{"compound": "an isolated pair of neutral Ni and I atoms", "system": "lowest electronic state found, head-on collision, by centre-of-mass energy", "method": "scalar-relativistic r²SCAN", "remark": "not checked against measurements", "closest-approach distance at 1000 eV [Å]": 0.629, "closest-approach distance at 3000 eV [Å]": 0.453}
{"compound": "free pair of neutral selenium and tantalum atoms", "system": "lowest-energy state found, with respect to the isolated atoms", "method": "scalar-relativistic CCSD(T)", "remark": "not checked against measurements; lacks spin-orbit coupling, which matters here", "interaction potential at an internuclear distance of 1 Å [eV]": 192.5, "interaction potential at an internuclear distance of 1.1 Å [eV]": 122.7, "interaction potential at an internuclear distance of 1.2 Å [eV]": 79.27, "interaction potential at an internuclear distance of 1.3 Å [eV]": 50.61, "interaction potential at an internuclear distance of 1.4 Å [eV]": 31.77, "interaction potential at an internuclear distance of 1.5 Å [eV]": 18.51}
{"compound": "the reaction RuCp2* → Ru(Cp)* + (Cp)* on Ru(0001) precovered with 7.5 NH per nm²", "system": "1.59 nm² cell", "method": "RPBE//rev-vdW-DF2", "remark": "the barrier may be too high, as the path starts above the reactants' lowest state; DFT didn't follow the whole path; it binds differently on the clean surface; the clean surface's value is doubtful", "E_TS(covered) − E_TS(clean), both relative to the gas phase [eV]": 1.43}
{"compound": "V_Ga + 3H complex near the amorphous Al2O3/amorphous InGaZnO4 interface", "system": "0.4 Å deep in a-InGaZnO4, measured from interface 1", "method": "HISS", "remark": "one site in one model; includes a wider rearrangement of the stack; not checked against measurements", "DFT reaction energy of passivation against H2 molecules, E_F at mid-gap in amorphous InGaZnO4 (negative values exothermic) [eV]": -6.17}